Calculated properties

## MgHfTiO5 in #38, uniaxial strain ε = -3.6% along [001]
SevenNet-0 (machine-learned potential) results
energy relative to the unstrained cell: 9.323 meV/atom
uniaxial stress, positive in tension: -6.413 GPa

## Hf2Zr3Ti3N8 in P2/m, -1.5% biaxial strain in the (001) plane
SevenNet-l3i5 (machine-learned potential) results
energy relative to the unstrained cell: 8.590 meV/atom
mean in-plane stress, positive in tension: -8.471 GPa

## cubic BaZrO3 in Pm-3m, +4.5% biaxial strain in the (001) plane, other dimensions held
MACE-MPA-0 (machine-learned potential) results
energy relative to the unstrained cell: 61.10 meV/atom
mean in-plane stress, positive in tension: 12.54 GPa

## Rb2Cr2O7 (rubidium bichromate) in #15, uniaxial strain ε = -3% along [010]
DFT-LDA results
energy relative to the unstrained cell: 2.512 meV/atom
uniaxial stress, positive in tension: -1.468 GPa